DFT results

[RPBE//r2SCAN+rVV10] clean AlAs(110), reaction Te (adatom) + As (top layer) → Te (top layer) + As (adatom) (incorporation of an adatom), 1.36 nm² cell (remark: not checked against measurements): energy of incorporation, negative if favored = 0.02 eV